Calculations on the neutral Vac(Nb) defect (site 2 of 2) in HfNb3O8 (No. 166) (36-atom cell, μ_i = μ_i(pure element)) with MACE-MPA-0 (machine-learned potential) yield a formation enthalpy of 0.2 eV.